DFT results

formula & case & theory & remark & quadrupole coupling eQVzz/h of ⁶⁹Ga [MHz] \\
\hline
GaN (gallium nitride) & Mn–P complex (MnGa–PN), charge +1, spin 3/2, about Cs symmetry, nucleus: Ga with 4 N at 1.92 to 1.98 Å, 2.89 Å from the atom with the most spin, mean of 2 alike & PBEsol on HSE06 geometries & the sign means little, as η is near 1 & 14.8 \\